DFT results

PBE0-D3(BJ) on r2SCAN+rVV10 geometries run on amorphous SiBCN with 8% H (modelled as Si28B24N54C8H10), reaction B-C + H2O → B-OH + H-C of one molecule with one B-C bond, mean over 3 typical bonds (remark: barely checked against measurements; the glass is a bond-switching model; this glass's gap and easiest reactions may be those of defects; probably about 0.2 eV too low, to judge by coupled cluster on molecules; many such bonds gave no path; at some sites a higher saddle may lie on the way) finished: transition-state energy relative to the gas-phase molecule and pristine glass = 1.17 eV, reaction barrier measured from the molecule's most stable state beside the bond = 1.75 eV
optB88-vdW//r2SCAN+rVV10 run on bare (110) face of tungsten, reaction Ru(tmm)(CO)3 → C7H5O3Ru* + H* (by C-H scission; Ru(tmm)(CO)3 = tricarbonyl(trimethylenemethane)ruthenium) at a full inhibitor layer of (dimethylamino)trimethylsilane (bound by SiMe3(NMe2) → SiC5H14N* + ½ H2; 2.0 per nm²), surface cell area 1.48 nm² (remark: not checked against measurements) finished: TS energy relative to separated reactants = 0.74 eV, activation energy from the adsorbed state = 1.26 eV, ΔE_TS = E_TS(with inhibitor) − E_TS(without inhibitor), best site on each surface = 5.33 eV, reaction energy to the adsorbed products, relative to the separated reactants = -0.07 eV
rev-vdW-DF2//r2SCAN+rVV10 run on bare TiN(100), reaction MoF6 → MoF6* (between the inhibitors) at a full inhibitor layer of butylphosphonic acid (bound by BuPO3H2 → PC4H10O3* + ½ H2; 5.6 per nm²), less one molecule per cell,, 1.78 nm² cell (remark: not checked against measurements; the top may be a constrained point on the way into the layer) finished: TS energy relative to separated reactants = -0.77 eV
rev-vdW-DF2//r2SCAN+rVV10 run on a-SiO2 (4.1 OH/nm²), reaction Ru(tmm)(CO)3 → Ru(tmm)(CO)2* + CO (Ru(tmm)(CO)3 = tricarbonyl(trimethylenemethane)ruthenium) at a full inhibitor layer of benzotriazole (bound by benzotriazole + OH* → C6H4N3* + H2O; 2.1 per nm²), surface cell area 1.45 nm² (remark: not checked against measurements; an unconfirmed saddle; one patch of a glass that a learned potential made; the slab has a lower form) finished: TS energy relative to separated reactants = 1.55 eV, activation energy from the adsorbed state = 2.26 eV, ΔE_TS = E_TS(with inhibitor) − E_TS(without inhibitor), best site on each surface = 0.47 eV